SiH$_2$CH$_3$ adsorbate on Ru(0001) by optB88-vdW//rev-vdW-DF2 (remark: the same calculation in rev-vdW-DF2 missed its lab check; a bond is so stretched that an adsorbate may be little more than its pieces) → formation energy referenced to gas-phase CH$_4$, SiH$_4$ and H$_2$ -2.31 eV
an interstitial N2 molecule in amorphous InGaZnO4 of low density (5.53 g/cm³), mean over sites beside voids, Fermi level at the conduction band minimum, against N2 gas by HISS (remark: a learned potential made the glass; not checked against measurements; without dispersion) → energy of formation for charge state 0 0.50 eV
CH$_3$N(CH$_2$)CH$_3$(ads) on Al$_3$Ta(110) with Al termination by rev-vdW-DF2 (remark: this method missed its lab check) → formation energy referenced to gas-phase CH$_4$, NH$_3$ and H$_2$ 1.81 eV
oxygen interstitial (O_i) in amorphous In-Zn oxide with In:Zn = 5:1, at a site where it rests at charge 0 as a peroxide ion, with O bonded to In at 2.19 Å, In at 2.26 Å, In at 2.37 Å, and O bonded to In at 2.18 Å, Zn at 2.20 Å, In at 2.23 Å, Fermi level at the conduction band minimum, against ½O2 by HISS (remark: a learned potential made the glass; not checked against measurements, and a related check on crystals missed; one site in one model) → energy of formation for charge state 0 0.41 eV, energy of formation for charge state -2 -1.41 eV
CH2CHCHCH adsorbed on Rh(111) by RPBE//rev-vdW-DF2 (remark: the same calculation in rev-vdW-DF2 missed its lab check) → reaction energy of formation from gaseous CH$_4$ and gaseous H$_2$ 4.50 eV
O interstitial in 2:3:1 (In:Ga:Zn) amorphous In-Ga-Zn oxide, peroxide configuration when the defect charge is 0, one O coordinated to In at 2.16 and 2.26 Å, the other to In at 2.16 and 2.24 Å, Fermi energy at the conduction band edge, relative to ½O$_2$ by hybrid DFT (HSE06) (remark: a learned potential made the glass; not checked against measurements, and a related check on crystals missed; a single hole may be bound too weakly; one site in one model) → energy of formation for charge state -1 -0.16 eV
CH$_3$CH$_2$CH$_2$CH$_2$ adsorbate on Ir(211) by RPBE//rev-vdW-DF2 (remark: the same calculation in rev-vdW-DF2 missed its lab check) → reaction energy of formation from gaseous CH$_4$ and gaseous H$_2$ 2.75 eV
Al-terminated θ-CuAl$_2$(001) with adsorbed cyclo[CH$_2$CH$_2$CH$_2$CHCH$_2$CH$_2$CHCH] by RPBE//rev-vdW-DF2 (remark: the same calculation in rev-vdW-DF2 missed its lab check) → reaction energy of formation from gaseous CH$_4$ and gaseous H$_2$ 8.75 eV